Computed values

1. trigonal ordered PdSe$_{1.75}$S$_{0.25}$ (space group P3m1, trigonal): r2SCAN+D3(BJ) volume 19 Å³/atom
2. monoclinic ZnInSiN$_{3}$ (space group Cc, monoclinic): DD-r2SCANH calculated band gap 3.2 eV